Compound, Space group, System, Theory, Remark, Result
wurtzite ZnO, -, "niobium at the zinc position, in its lowest form at each charge", HSE06, not checked against measurements, "lowest principal value of the defect elastic dipole, q = +3, Fermi energy at the valence-band maximum (expansion positive) 12.9 eV; middle eigenvalue of the elastic dipole tensor, charge state +3, EF at the valence band maximum (positive for lattice expansion) 19.7 eV; maximum eigenvalue of the elastic dipole tensor Pij for q = +3 and EF = E_VBM (positive = expansive) 19.7 eV"
wurtzite GaN, P6_3mc, "cadmium at the gallium position adjacent to zinc at the gallium position, in its lowest form at each charge", DD-r²SCAN, the pair may not be bound; not checked against measurements, "lowest principal value of the defect elastic dipole, q = -2, Fermi energy at the valence-band maximum (expansion positive) 12.8 eV; middle eigenvalue of the elastic dipole tensor, charge state -2, EF at the valence band maximum (positive for lattice expansion) 13.0 eV; maximum eigenvalue of the elastic dipole tensor Pij for q = -2 and EF = E_VBM (positive = expansive) 17.6 eV"
4H-SiC, -, "nitrogen interstitial adjacent to the nitrogen interstitial, in its lowest form at each charge", HSE06, not checked against measurements, "lowest principal value of the defect elastic dipole, q = -2, Fermi energy at the valence-band maximum (expansion positive) 16.5 eV; middle eigenvalue of the elastic dipole tensor, charge state -2, EF at the valence band maximum (positive for lattice expansion) 19.8 eV; maximum eigenvalue of the elastic dipole tensor Pij for q = -2 and EF = E_VBM (positive = expansive) 46.0 eV"
monoclinic HfO2, P2_1/c, "calcium at the hafnium position adjacent to tungsten at the hafnium position, in its lowest form at each charge", r2SCAN, not checked against measurements, "lowest principal value of the force dipole tensor at defect charge q = 0 (positive when it dilates the crystal) -0.5 eV; middle principal value of the elastic dipole tensor Pij at q = 0 (positive = expands the crystal) 3.4 eV; P1 in the 0 charge state (elastic dipole principal values ordered P1 ≥ P2 ≥ P3, positive for dilatation of the crystal) 4.5 eV"
α-Al2O3, R-3c, "iridium interstitial, in its lowest form at each charge", DD-r²SCAN, the supercell may bias an open shell's anisotropy; not checked against measurements, "lowest principal value of the defect elastic dipole, q = +2, Fermi energy at the valence-band maximum (expansion positive) 20.3 eV; middle eigenvalue of the elastic dipole tensor, charge state +2, EF at the valence band maximum (positive for lattice expansion) 24.0 eV; maximum eigenvalue of the elastic dipole tensor Pij for q = +2 and EF = E_VBM (positive = expansive) 49.8 eV"